Calculated properties

At the transition-state theory on HSE06-D3(BJ)//r2SCAN+rVV10 level, the reaction [C6H6N]* + HfCpCl3 → Cl* + [C6H6N]Hf(C5H5)Cl2 (HfCpCl3 = trichloro(cyclopentadienyl)hafnium) at a full inhibitor layer of aniline (bound by aniline + OH* → C6H6N* + H2O; 4.2 per nm²) on amorphous HfO<sub>2</sub> surface with an OH density of 6.7 nm⁻² (1.19 nm² supercell, gas pressure 10 Pa) (remark: not checked against measurements; one patch of a glass that a learned potential made; with estimated vibrations) shows an activation energy for reaction out of the adsorbed state from the Arrhenius equation at 250 °C of 1.40 eV, a log10[k(250 °C)/s⁻¹] for the adsorbed precursor state reacting of -2.3, a lg(k<sub>rev</sub>/s⁻¹), T = 250 °C of -2.4, a −k<sub>B</sub> d ln k<sub>des</sub>/d(1/T) of the gaseous product at 250 °C of 0.91 eV, a log10[k<sub>des</sub>(product) (s⁻¹)] at 250 °C of 11.3 and a log10 of the reactive sticking coefficient at 250 °C of -14.3.
At the optB88-vdW//r2SCAN+rVV10 level, (cyclopentadienyl)tris(dimethylamido)hafnium adsorbed on TiN(111), with a full layer of NH in the places of the next N (0.93 nm² cell) (remark: not checked against measurements) shows a molecular adsorption energy, E(surface + molecule) − E(surface) − E(molecule) of -1.11 eV.